HSE06-D3(BJ)//r2SCAN+rVV10 predicts that the etch step (*O)2SiF2 + HF(g) + NH3(g) → (*O)SiF3 + *OH + NH3(g) (HF breaking the Si-O back bond, with NH3 as the proton's relay; once the site has reacted with 1 HF) on amorphous SiO2 with 1.4 free OH per nm² (at the Si that starts bonded to F at 1.58, F at 1.58, O at 1.59 and O at 1.61 Å, whose 1.59 Å bond breaks, 1.45 nm² cell) (remark: r2SCAN+rVV10 missed its lab check on barriers; a barrierless path may exist; one patch of a glass that a learned potential made; one site of one small amorphous model; other bonds change too; the saddle may be that of another motion; the surface is metastable, as it has a lower form) has a kinetic barrier relative to an intermediate state of 0.71 eV and a transition state energy E$_{TS}$ referenced to the free reactants of -0.80 eV.
RPBE//rev-vdW-DF2 predicts that COOH on EtCp-precovered Ir(111) (1.9 EtCp/nm²) (slab cell with a surface area of 1.61 nm²) (remark: the same calculation in rev-vdW-DF2 missed its lab check on clean surfaces; the clean surface's cell may differ in width) has a shift in adsorption energy vs. the clean surface (positive if weaker) of 0.04 eV.
HISS gives a N atom occupying an O lattice site in baddeleyite (ZrO$_{2}$) (at the O site with 3 Zr neighbors (average distance 2.09 Å), spin moment 1 μB in the +4 charge state and 0 μB in the +3 charge state, with the +4 charge state in a metastable structure) (remark: it has rearranged away from the named sites; one charge is never the lowest (negative U); the spin is unsure; the host also self-traps holes; such barriers missed their lab check, and real ones can be far lower) a classical hole-capture energy barrier from the crossing of the configuration-coordinate curves, initial charge +3 of 0.05 eV and a Marcus activation energy for hole capture by the defect in charge state +3 of 0.05 eV.
r2SCAN molecular dynamics gives one impact of a neutral 80 eV Ar atom on graphite(0001) (incident along the normal, aimed at a point 0.1 Å from the middle of the widest gap between the top atoms, on a line that passes 1.32 Å from C at the top and 1.36 Å from C at the top, slab at 0 K, depths below the host's highest atom, negative above it) (remark: one trajectory, not a mean) a projectile depth in the 20.2 fs snapshot of 0.04 angstrom, a projectile depth in the 26.8 fs snapshot of 0.68 angstrom, a projectile depth in the 149 fs snapshot of 1.19 angstrom, a projectile depth in the 324 fs snapshot of 0.69 angstrom, a projectile depth in the 506.3 fs snapshot of -1.22 angstrom and a projectile depth in the 699.1 fs snapshot of -0.34 angstrom.
LAK on r2SCAN geometries gives a Ga atom (bonded to 4 O; 3.65 Å from the defect) at an O vacancy with one H 3.1 Å away (charge -1; as H on metal; the missing O was bonded to 2 Ga and 1 Zn; the metals nearest to the vacant site are In at 1.8 Å, Zn at 2.1 Å, Ga at 2.7 Å, In at 3.0 Å and Ga at 3.1 Å) in amorphous In-Ga-Zn oxide (In:Ga:Zn = 1:1:2) (remark: such values missed their lab check; a learned potential made the glass; it may ionize in a larger cell; metals trap two of the electrons, and in HSE06 such forms are almost never as stable as charge +1) a ⁷¹Ga NMR quadrupolar coupling parameter C_Q of -32.4 MHz.
ωB97X-D3(BJ) gives gaseous TaH2(CH3O)Cp2 a total dipole moment of 2.56 D.
r2SCAN+rVV10 gives the reaction Si-O + H2S → Si-SH + H-O of one molecule with one Si-O bond in non-crystalline SiOCN with 11 atom % H (represented by Si$_{40}$O$_{40}$N$_{18}$C$_{10}$H$_{14}$) (representative scissile bond of 1.62 Å, attacked Si center bearing 3 O and 1 N, departing O 2-fold coordinated by Si with a bond angle of 120°) (remark: the glass is a bond-switching model; the attacked bond doesn't fully break) a ZPE(TS) − ZPE(free gas) − ZPE(empty glass) of 0.10 eV and a zero-point energy correction to the reaction energy (relative to the free gas and the empty glass) of 0.15 eV.
PBEsol on HSE06 geometries predicts that the Si-O pair (Si$_{\mathrm{Hf}}$–O$_{\mathrm{i}}$) in o-HfO$_{2}$ (Pca2$_{1}$, #29) (charge -1, spin 1/2, about C1 symmetry, nucleus: Hf with 8 O at 2.08 to 2.36 Å, 2.13 Å from the atom with the most spin) (remark: this charge is never the stable one; the electron may be partly the host's own; the isotropic part lacks core polarization) has an A$_{iso}$(¹⁷⁷Hf) of -15.3 MHz and a ¹⁷⁷Hf dipolar HFC A$_{dip}$ (A∥ = A$_{iso}$ + 2A_dip) of -0.50 MHz.
PBEsol on rescaled r2SCAN geometries gives interstitial F in ZrC (Fm-3m) (another low site, F takes a site of C and pushes that atom out, F next to 6 Zr and 1 C, host C displaced off the lattice sites, 0.21 Å from the nearest ideal C site) (remark: not checked against measurements) an energy above the r2SCAN ground-state configuration (F coordinated by 6 Zr and 1 C, host C displaced from its lattice position, ZPE not included) of 0.57 eV.
r2SCAN meta-GGA predicts that cleavage on the (100) plane of FeAl (Pm-3m) (cut between atomic planes 1.42 Å apart, with Fe outermost on one side and Al on the other, reconstructed in a cell of 5.68 × 5.68 Å) (remark: not checked against measurements; a lower, probably false magnetic state was set aside) has a relaxed cleavage energy (sum over both faces, most stable structure found in r2SCAN) of 5.60 J m-2.
HISS + transition-state theory with a kT/h prefactor gives a regular Si-O bond near the interface of HfO2/nitrided SiO2 on Si(001) (1.4 Å into the amorphous SiO2 from interface 2, the first interface of SiO2 with HfO2, total charge 0, reaction: Si-O + H2 → Si-H + H-O) (remark: one path at one site in one model; an end point may not be fully relaxed; not checked against measurements) a log10 k$_{r}$ (s⁻¹, ZPE-corrected, T = 125 °C) of 6.5 and a log10 k$_{r}$ (s⁻¹, ZPE-corrected, T = 400 °C) of 9.3.
PBEsol on HSE06 geometries gives a Pt atom occupying an Al lattice site in α-Al$_{2}$O$_{3}$ (R$\bar{3}$c, #167) (spin-1 center in the -1 charge state, symmetry close to C3) a total aluminum spin population of 0.01 electrons, a total oxygen spin population of 0.73 electrons and a total platinum spin population of 1.26 electrons.
r2SCAN meta-GGA gives a Ga atom (bonded to 5 O; 3.97 Å from the defect) at an O vacancy with one H 3.2 Å away (charge -1; as H on metal; the missing O was bonded to 3 Ga; the metals nearest to the vacant site are Ga at 1.6 Å, In at 1.8 Å, Ga at 2.1 Å, Ga at 3.1 Å and Ga at 3.4 Å) in amorphous In-Ga mixed oxide with a molar In-to-Ga ratio of 1:5 (remark: such values missed their lab check; a learned potential made the glass; metals trap two of the electrons, and in HSE06 such forms are almost never as stable as charge +1) a ⁷¹Ga NMR quadrupolar coupling parameter C_Q of 18.2 MHz and an asymmetry parameter of the nuclear quadrupole interaction of 0.40.
r2SCAN on r2SCAN+rVV10 geometries predicts that an F atom (bonded to Xe, and to Ti of the surface) of intact adsorbed XeF2 on hydroxylated anatase TiO$_{2}$(001) surface (4.7 terminal OH/nm²) (coverage = 0.78/nm2) (remark: the real surface's full reconstruction is left out; at best metastable, as a reacted form is lower) has a net Bader charge of the fluorine atom in the ground state of -0.61 e.
HSE06 hybrid DFT predicts that a Ni atom occupying an Al lattice site in Al$_{2}$SbAs (P$\bar{4}$m2, #115) (ordered alloy) has a distance between Ni and its nearest neighbor As in the 0 charge state of 2.39 angstrom, a Δr(Ni) from the lattice site, q = 0 of 0.23 angstrom, a distance between Ni and its nearest neighbor As in the -1 charge state of 2.41 angstrom and a Δr(Ni) from the lattice site, q = -1 of 0.19 angstrom.
PBEsol on HSE06 geometries predicts that Bi on Si's site next to S on Si's site in diamond cubic Si (Fd-3m) (charge 0, spin 1/2, about Cs symmetry, nucleus: Si with 4 Si at 2.35 to 2.37 Å, 3.73 Å from the atom with the most spin, mean of 2 alike) (remark: probably depends on the cell's size) has a ∫(ρ↑ − ρ↓) dV over the atom's Voronoi cell of 0.014 electrons.
r2SCAN ΔSCF on r2SCAN+rVV10 geometries predicts that a C atom (in C5H5; bonded to H and 2 C, and to W of the surface; C-C 1.47 to 1.49 Å, C-surface W 2.13 Å; one of 2 alike) of the adsorbed product of the step CoCp2 → Co(C5H5)* + C5H5* on bare W(110) (coverage 0.88 per nm²) (remark: its lab check passed, but had no case like this; the product may have lower forms) has a C 1s core-level binding energy relative to E$_{F}$ (calibrated against one experimental peak) of 283.66 eV.
one-shot HSE06 on r2SCAN+rVV10 orbitals and geometries gives a free-standing (010) film of 6 cation layers cut from polar orthorhombic (Pca21) ZrO2 (polar axis c, 2×1 cell, bare, doped with 2 La for Zr and 1 O vacancy per 54 Å² cell, dopants in the outermost cation layer) (remark: the same calculation in r2SCAN+rVV10 missed its lab check; includes a lasting rearrangement of the host; the doped film is only metastable with the dopants in the middle) a relative energy of La at this site vs. the film center (negative if more stable here) of -0.487 eV per La.
LAK on r2SCAN geometries gives an O atom (bonded to 1 Ga and 2 Zn at 1.84 to 1.93 Å) in amorphous Ga-Zn mixed oxide with a molar Ga-to-Zn ratio of 2:1 (non-defective cell, melt-quench realization 8) (remark: such values missed their lab check; a learned potential made the glass) a ¹⁷O quadrupole coupling constant (C_Q) of 4.66 MHz.
RPBE//rev-vdW-DF2 predicts that *CH$_{3}$CH$_{2}$OH → *CH$_{3}$CHOH + *H on CH$_{3}$*-precovered Ru(0001), 5.9 CH$_{3}$* nm⁻² (slab cell with a surface area of 1.02 nm²) (remark: not checked against measurements) has a Δ$_{r}$E for separately adsorbed species of 0.35 eV.
B3LYP-D4/C-PCM gives the second transition state in the aqueous cleavage of the Si-O bond of SiH(SiH3)2-OH (a cluster model of silicon) by water (3 further explicit waters, in pure water, associative path; at this point: H transfer) a distance between the central Si and the leaving O of 1.787 angstrom and a modulus of the imaginary frequency ω$_{i}$ of 498 1/cm.
RPBE gives Si on Ni's site next to a vacancy of Ni in Ni (Fm-3m) (in the lowest form on its migration path) (remark: a rival form or path lies close; this method missed its lab check) a V$_{rel}$ of -4.7 Å3.
r2SCAN on HSE06 geometries gives the Sc-F pair (Sc$_{\mathrm{Si}}$–F$_{\mathrm{i}}$) in 4H-SiC (4H polytype, charge +1, spin 1/2, on the quasi-cubic site of Si, about Cs symmetry, nucleus: F with 1 C at 1.45 Å and 1 Sc at 1.88 Å, part of the defect, 2.48 Å from the atom with the most spin) (remark: in a test radical the isotropic part was over 25% off the all-electron value) an isotropic ¹⁹F hyperfine coupling constant of 100 MHz and an anisotropic ¹⁹F hyperfine constant b (A∥ = a + 2b) of 24.2 MHz.
HSE06 on r2SCAN geometries predicts that CdTe (F$\bar{4}$3m, #216) (pure shear stress on the (001) plane in the [110] direction) (remark: the same calculation in r2SCAN missed its lab check) has a theoretical strength in shear τ$_{th}$ (estimated at the strain of the r²SCAN stress peak) of 4.83 GPa.